DFT results

Crystal & Symmetry & Case & Functional & Remark & Result \\
\hline
α-Ga₂O₃ & R3̄c, no. 167 & substitutional carbon on the oxygen site & r2SCAN meta-GGA & the spin is unsure & no. of unpaired e⁻ (charge +6) 0.0 \\
isolated TiO₂(110) slab of 4 cation planes built from the α-PbO₂-like Pbcn phase & - & indices for (a, b, c) = (4.5, 5.5, 4.9) Å, 2 H₂O(ads) per 35 Å² on each side & r²SCAN+rVV10 & not checked against measurements & expansion (+) or contraction (−) of the 1–2 cation layer spacing relative to bulk (numbering starts at the outermost layer, both faces averaged) 0.1 %; expansion (+) or contraction (−) of the 2–3 cation layer spacing relative to bulk (numbering starts at the outermost layer, both faces averaged) 0.1 % \\
baddeleyite-type HfO₂ & - & substitutional lanthanum on the hafnium site adjacent to substitutional carbon on the oxygen site, charge +2, spin 1/2, on the O site with 3 Hf at a mean 2.08 Å, about C1 symmetry, nucleus: C with 2 O at 1.40 to 1.42 Å and 2 Hf at 2.37 to 2.47 Å, part of the defect and with the most spin & PBEsol on HSE06 geometries & - & A_iso(¹³C) 67.3 MHz; b(¹³C) (where A∥ = a + 2b) 58.7 MHz; Voronoi atomic spin population ρ 0.552 electrons \\
initially adsorbate-free p(2×2) asymmetric-dimer Si(100) slab with F added at an areal density of 13.5 nm⁻² & - & one impact of a neutral 25 eV Ar atom, incident along the normal, aimed at a point 0.1 Å from the highest atom, which is F, on a line that passes 0.10 Å from F 1.0 Å above the top and 1.01 Å from Si 0.2 Å below the top, slab at 0 K, depths below the host's highest atom, negative above it & r²SCAN molecular dynamics & one trajectory, not a mean & distance from the projectile to the nearest atom at 1.2 fs 3.22 angstrom; distance from the projectile to the nearest atom at 7.1 fs 2.57 angstrom; distance from the projectile to the nearest atom at 13.1 fs 1.95 angstrom; distance from the projectile to the nearest atom at 19.9 fs 1.54 angstrom; distance from the projectile to the nearest atom at 36.5 fs 2.51 angstrom; distance from the projectile to the nearest atom at 61.2 fs 2.52 angstrom \\